Computed values

We ran MS2 on ordered GaAlSTe0.5Se1.5 (space group P1) (remark: doubtful: it includes the strain energy of another functional's geometry) and found that its energy of mixing from GaAlSSe2 and GaAlSTe2 in the Cc structure is 3.194 meV/atom.
We ran B3LYP on GaAlSTeSe (space group P1) (remark: doubtful: it includes the strain energy of another functional's geometry) and found that its energy of mixing from GaAlSSe2 and GaAlSTe2 in the Cc structure is 8.971 meV/atom.